When Mg substituting for W at the (211) twin boundary in C11b WSi2 (substituting on the most compressed W site, one solute atom per 0.85 nm²) is calculated with r2SCAN meta-GGA (remark: not checked against measurements), the E_seg relative to a substitutional site in bulk WSi2 (negative if bound) is -0.51 eV.